GGA-PBEsol gives a neutral Sc vacancy (12-fold site) in Sc3Cu6Ga5 in C2/m (28-atom cell) a DOS near E_F (about ±0.4 eV) of 0.484 states/eV per atom.
AM05 predicts that SnInMg2Sr in I4mm (remark: doubtful: it includes the strain energy of another functional's geometry) has an E_f of -0.41 eV atom⁻¹.
GGA-PBEsol predicts that Zn on the Al site (Zn_{Al}) (8-fold site) in Al3Rh2Ru in P4/mmm (1 of 12 replaced) has a DOS near E_F (about ±0.4 eV) of 0.356 states/eV per atom.
PET-OMat-S (machine-learned potential) predicts that Br substituting for Te (site 2 of 3) in Mg2Cd3Se2Te3 in Cm (1 in 9) has a substitution energy of -0.22 eV.
optPBE-vdW predicts that the (100) surface of ScRuNiSi2 in I-4m2 (7.7 Å film) (remark: doubtful: it includes the strain energy of another functional's geometry) has an E_surf of 2.12 J/m^2.
GGA-PBEsol gives the (001) surface plane of Pt8Ge in I4/mmm (t_film = 4.0 Å) (remark: doubtful) a DOS near E_F (about ±0.2 eV) of 1.323 states/eV per atom.
r²SCAN predicts that neutral antisite Cd on the Pb sublattice (Cd_{Pb}) (next to 5 S and 1 Te) in Cd2Pb2S3Te in P1 (supercell size: 32 atoms) has a mean radial shift ⟨Δr⟩ of the defect's first neighbours (negative if inward) of -0.126 angstrom and a displacement d_max of the most displaced host atom of 0.392 angstrom.
GGA-PBEsol predicts that the (100) surface plane of ScSbTe in I4/mmm (t_film = 8.3 Å) (remark: doubtful) has a work function of 4.56 eV.
LDA predicts that the (10-10) surface plane of Cu2CaGe in P6_3/mmc (t_film = 3.6 Å) has a work function of 3.66 eV.
HSE gives In on the Cd site (In_{Cd}) in Zn2Hg2CdS5 in R3m (1 of 4 replaced) a theoretical largest energy gap near the Fermi level of 1.000 eV and a theoretical energy separation between the highest filled and lowest empty states of 0.000 eV.
r²SCAN gives Ga substituting for Ge (3-fold site) in La2Pt2Ge3 in P21/m (1 in 12) a DOS near E_F (about ±0.4 eV) of 0.412 states/eV per atom.
HSE predicts that the (11-20) surface of GaB2P2Sb in P3m1 (3.6 Å film) has an ionization potential (IP) of 5.77 eV.